DFT results

crystal; system; functional; remark; result
antimony-doped anatase TiO2 (I41/amd), 6.25% Ti-site substitution, 1.8×10²¹ cm⁻³; periodic array of neutral dopants, at the undoped r2SCAN lattice, no spin-orbit coupling; HSE06 on r2SCAN geometries; this method missed its lab check; "optical effective mass for the same electron doping modeled by a rigid Fermi-level shift in the undoped host 1.01 m_e; unscreened intraband plasma energy ħω_p of the dopant-free host with the Fermi level rigidly shifted to the same electron density 1.58 eV"
GaP (F-43m) with S on 3.12% of the P sites (7.7×10²⁰ cm⁻³); periodic array of neutral dopants, at the undoped r2SCAN lattice, no spin-orbit coupling; HSE06 on r2SCAN geometries; "this method missed its lab check; the sampled k-points may miss some valleys"; "optical effective mass for the same electron doping modelled by a uniform neutralising background instead of dopants 0.418 m_e; bare plasma frequency ωp of the dopant-free host with equally many electrons in jellium 1.60 eV"
AlP (space group F-43m) doped with 3.8×10²⁰ cm⁻³ Be occupying 1.56% of the Al sublattice; periodic array of neutral dopants, at the undoped r2SCAN lattice, no spin-orbit coupling; TASK on r2SCAN geometries; the same calculation in HSE06 missed its lab check; "m_opt (pristine host, rigid-band model, equal hole density) 0.618 m_e; unscreened plasmon energy of the undoped host at matched hole density in the rigid-band approximation (RBA) 0.921 eV"
GaP (F-43m) with Te on 6.25% of the P sites (1.5×10²¹ cm⁻³); periodic array of neutral dopants, at the undoped r2SCAN lattice, no spin-orbit coupling; HSE06 on r2SCAN geometries; this method missed its lab check; "optical effective mass for the same electron doping modeled by a rigid Fermi-level shift in the undoped host 0.411 m_e; unscreened intraband plasma energy ħω_p of the dopant-free host with the Fermi level rigidly shifted to the same electron density 2.28 eV"
Si3Ge:In (P-4m2, [In] = 1.9×10²⁰ cm⁻³, 0.521% of Si sites); ordered alloy, periodic array of neutral dopants, site beside 2 Si and 2 Ge, at the undoped r2SCAN lattice, site symmetry mm2, no spin-orbit coupling; r2SCAN; "the same calculation in HSE06 missed its lab check; another form is close in energy, and other methods may prefer it"; "m_opt (pristine host, rigid-band model, equal hole density) 0.315 m_e; unscreened plasmon energy of the undoped host at matched hole density in the rigid-band approximation (RBA) 0.908 eV"
InAlP2:Mg (P-4m2, [Mg] = 3.4×10²⁰ cm⁻³, 3.12% of Al sites); ordered alloy, periodic array of neutral dopants, at the undoped r2SCAN lattice, no spin-orbit coupling; TASK on r2SCAN geometries; the same calculation in HSE06 missed its lab check; "conductivity effective mass of the undoped host with an equal hole concentration in jellium 0.581 m_e; unscreened plasma energy of the pristine host with as many holes and a uniform compensating background charge 0.898 eV"
GaAlAs2:S (P-4m2, [S] = 3.4×10²⁰ cm⁻³, 1.56% of As sites); ordered alloy, periodic array of neutral dopants, at the undoped r2SCAN lattice, no spin-orbit coupling; TASK on r2SCAN geometries; "the same calculation in HSE06 missed its lab check; the sampled k-points may miss some valleys"; "optical effective mass for the same electron doping modelled by a uniform neutralising background instead of dopants 0.281 m_e; bare plasma frequency ωp of the dopant-free host with equally many electrons in jellium 1.30 eV"
GaAlAs2:Te (P-4m2, [Te] = 6.8×10²⁰ cm⁻³, 3.12% of As sites); ordered alloy, periodic array of neutral dopants, at the undoped r2SCAN lattice, no spin-orbit coupling; TASK on r2SCAN geometries; "the same calculation in HSE06 missed its lab check; the sampled k-points may miss some valleys"; "optical effective mass for the same electron doping modelled by a uniform neutralising background instead of dopants 0.337 m_e; bare plasma frequency ωp of the dopant-free host with equally many electrons in jellium 1.67 eV"
C-doped BAs (F-43m, 6.25% of As sites substituted, 2.3×10²¹ cm⁻³); periodic array of neutral dopants, at the undoped r2SCAN lattice, no spin-orbit coupling; r2SCAN; the same calculation in HSE06 missed its lab check; "m_opt (pristine host, rigid-band model, equal hole density) 0.379 m_e; unscreened plasmon energy of the undoped host at matched hole density in the rigid-band approximation (RBA) 2.88 eV"
Se_P-doped InAlP2 (P-4m2) at 1.56% site fraction, 3.4×10²⁰ Se/cm³; ordered alloy, periodic array of neutral dopants, at the undoped r2SCAN lattice, no spin-orbit coupling; r2SCAN; "the same calculation in HSE06 missed its lab check; the sampled k-points may miss some valleys"; "optical effective mass for the same electron doping modelled by a uniform neutralising background instead of dopants 0.427 m_e; bare plasma frequency ωp of the dopant-free host with equally many electrons in jellium 1.05 eV"
1.4×10²¹ cm⁻³ Zn-doped InAlP2 (P-4m2 host, Al-site dopant fraction 12.5%); ordered alloy, periodic array of neutral dopants, at the undoped r2SCAN lattice, no spin-orbit coupling; LAK on r2SCAN geometries; the same calculation in HSE06 missed its lab check; "m_opt (pristine host, rigid-band model, equal hole density) 0.733 m_e; unscreened plasmon energy of the undoped host at matched hole density in the rigid-band approximation (RBA) 1.60 eV"
BP (space group F-43m) doped with 6.7×10²⁰ cm⁻³ Ge occupying 1.56% of the P sublattice; periodic array of neutral dopants, at the undoped r2SCAN lattice, no spin-orbit coupling; HSE06 on r2SCAN geometries; this method missed its lab check; "m_opt (pristine host, rigid-band model, equal hole density) 0.398 m_e; unscreened plasmon energy of the undoped host at matched hole density in the rigid-band approximation (RBA) 1.52 eV"
Se-site-doped 2H-WSe2 (P63/mmc) with an atomic ratio Sb/(Se + Sb) of 2.08% (6.7×10²⁰ cm⁻³); bulk layered crystal, periodic array of neutral dopants, at the undoped r2SCAN+rVV10 lattice, no spin-orbit coupling; r2SCAN on r2SCAN+rVV10 geometries; "the same calculation in HSE06 missed its lab check; the sampled k-points may miss some valleys"; "conductivity effective mass of the undoped host with an equal hole concentration in jellium 0.860 m_e; unscreened plasma energy of the pristine host with as many holes and a uniform compensating background charge 1.04 eV"
Ge-doped BAs (F-43m, 3.12% of As sites substituted, 1.1×10²¹ cm⁻³); periodic array of neutral dopants, at the undoped r2SCAN lattice, no spin-orbit coupling; TASK on r2SCAN geometries; the same calculation in HSE06 missed its lab check; "m_opt (pristine host, rigid-band model, equal hole density) 0.311 m_e; unscreened plasmon energy of the undoped host at matched hole density in the rigid-band approximation (RBA) 2.25 eV"
AlAs (space group F-43m) doped with 6.8×10²⁰ cm⁻³ C occupying 3.12% of the As sublattice; periodic array of neutral dopants, at the undoped r2SCAN lattice, no spin-orbit coupling; LAK on r2SCAN geometries; the same calculation in HSE06 missed its lab check; "m_opt (pristine host, rigid-band model, equal hole density) 0.568 m_e; unscreened plasmon energy of the undoped host at matched hole density in the rigid-band approximation (RBA) 1.29 eV"
InAlP2:Cd (P-4m2, [Cd] = 6.8×10²⁰ cm⁻³, 6.25% of In sites); ordered alloy, periodic array of neutral dopants, at the undoped r2SCAN lattice, no spin-orbit coupling; HSE06 on r2SCAN geometries; this method missed its lab check; "m_opt (pristine host, rigid-band model, equal hole density) 0.637 m_e; unscreened plasmon energy of the undoped host at matched hole density in the rigid-band approximation (RBA) 1.21 eV"
Si3Ge:Zn (P-4m2, [Zn] = 7.5×10²⁰ cm⁻³, 2.08% of Si sites); ordered alloy, periodic array of neutral dopants, site beside 2 Si and 2 Ge, at the undoped r2SCAN lattice, site symmetry mm2, no spin-orbit coupling; r2SCAN; "the same calculation in HSE06 missed its lab check; another form is close in energy, and other methods may prefer it"; "m_opt (pristine host, rigid-band model, equal hole density) 0.373 m_e; unscreened plasmon energy of the undoped host at matched hole density in the rigid-band approximation (RBA) 2.36 eV"
cubic BN (F-43m) with Se on 3.12% of the N sites (2.7×10²¹ cm⁻³); periodic array of neutral dopants, at the undoped r2SCAN lattice, no spin-orbit coupling; LAK on r2SCAN geometries; the same calculation in HSE06 missed its lab check; "optical effective mass for the same electron doping modeled by a rigid Fermi-level shift in the undoped host 0.450 m_e; unscreened intraband plasma energy ħω_p of the dopant-free host with the Fermi level rigidly shifted to the same electron density 2.85 eV"
2H-MoSe2 (P63/mmc) with Sb on 6.25% of the Se sites (2.0×10²¹ cm⁻³); bulk layered crystal, periodic array of neutral dopants, at the undoped r2SCAN+rVV10 lattice, no spin-orbit coupling; HSE06 on r2SCAN+rVV10 geometries; "this method missed its lab check; the sampled k-points may miss some valleys"; "conductivity effective mass of the undoped host with an equal hole concentration in jellium 0.940 m_e; unscreened plasma energy of the pristine host with as many holes and a uniform compensating background charge 1.72 eV"
Be-doped GaP (F-43m, 6.25% of Ga sites substituted, 1.5×10²¹ cm⁻³); periodic array of neutral dopants, at the undoped r2SCAN lattice, no spin-orbit coupling; HSE06 on r2SCAN geometries; this method missed its lab check; "m_opt (pristine host, rigid-band model, equal hole density) 0.475 m_e; unscreened plasmon energy of the undoped host at matched hole density in the rigid-band approximation (RBA) 2.12 eV"
SiGe (space group F-43m) doped with 7.3×10²⁰ cm⁻³ Be occupying 3.12% of the Si sublattice; ordered alloy, periodic array of neutral dopants, at the undoped r2SCAN lattice, no spin-orbit coupling; LAK on r2SCAN geometries; the same calculation in HSE06 missed its lab check; "m_opt (pristine host, rigid-band model, equal hole density) 0.363 m_e; unscreened plasmon energy of the undoped host at matched hole density in the rigid-band approximation (RBA) 2.36 eV"
α-Ga2O3:Sn (R-3c) with Sn_Ga on 3.12% of Ga sites, 1.3×10²¹ cm⁻³; periodic array of neutral dopants, at the undoped r2SCAN lattice, no spin-orbit coupling; HSE06 on r2SCAN geometries; this method missed its lab check; "optical effective mass for the same electron doping modeled by a rigid Fermi-level shift in the undoped host 0.422 m_e; unscreened intraband plasma energy ħω_p of the dopant-free host with the Fermi level rigidly shifted to the same electron density 2.06 eV"
AlSb (space group F-43m) doped with 2.7×10²⁰ cm⁻³ Cd occupying 1.56% of the Al sublattice; periodic array of neutral dopants, at the undoped r2SCAN+rVV10 lattice, no spin-orbit coupling; r2SCAN; the same calculation in HSE06 missed its lab check; "m_opt (pristine host, rigid-band model, equal hole density) 0.400 m_e; unscreened plasmon energy of the undoped host at matched hole density in the rigid-band approximation (RBA) 0.960 eV"